Simulation summary

formula	symmetry	functional	remark	maximum zone-center phonon frequency (no LO-TO splitting) [1/cm]
KCuHfSe2S	Cmcm	DFT (r2SCAN)	without LO-TO splitting	319
MgIn2F8	C2/m	DFT (r2SCAN)	without LO-TO splitting	621
C3H4LiN7O	P-1	r2SCAN+rVV10	without LO-TO splitting	3206
monoclinic Li2ZrO3	-	DFT (r2SCAN)	without LO-TO splitting	735
SrSi(PO4)2	C2/m	DFT (r2SCAN)	without LO-TO splitting	1226
CaPa2MoO8	Cmmm	DFT (r2SCAN)	has imaginary modes; without LO-TO splitting	717
Ba4BiSbO8	Cmmm	DFT (r2SCAN)	has imaginary modes; without LO-TO splitting	694
BaV(BF4)F6	Pnma	DFT (r2SCAN)	has imaginary modes; without LO-TO splitting	1105
LiCeO2	P2_1/c	r2SCAN+U	without LO-TO splitting	570
C6H8N2	P2_1/c	r2SCAN+rVV10	without LO-TO splitting	3127
Co2PdRhO6	R3	r2SCAN+U	without LO-TO splitting	613
SrCu2F8	C2/m	r2SCAN+rVV10	without LO-TO splitting	674
BaSrAuBi	F-43m	r2SCAN+rVV10	without LO-TO splitting	102
YCu3S3	P-31m	DFT (r2SCAN)	without LO-TO splitting	339
Ca4Ru2O9	P21/c	DFT (r2SCAN)	without LO-TO splitting	762
NaLi2AcBi2	P-3m1	r2SCAN+rVV10	without LO-TO splitting	319
Co2Ge	Pnma	DFT (r2SCAN)	without LO-TO splitting	317
tetragonal double perovskite Ba2YTaO6	-	DFT (r2SCAN)	without LO-TO splitting	815
Ba(O2)3	C2/c	DFT-PBEsol	has imaginary modes; without LO-TO splitting	1365
Bi3TiNbO9	P2_1	DFT (r2SCAN)	without LO-TO splitting	828
Sc2V4O9	P2/c	r2SCAN+U	without LO-TO splitting	690
BaTmFe4O7	P2_1	r2SCAN+U	without LO-TO splitting	643
Sr8Bi4OF2	I4/mmm	r2SCAN+rVV10	has imaginary modes; without LO-TO splitting	303
NbIrSi	Pnma	DFT (r2SCAN)	without LO-TO splitting	448